First-principles data

interstitial Tl atom in porous organosilicate glass (SiCOH) with two methyls per three Si atoms, charge state q = +1, lowest-energy site per supercell, averaged over supercells by r2SCAN (remark: the glass is a bond-switching model) → Bader charge of Tl 0.85 e, net magnetic moment (spin) 0.0 μB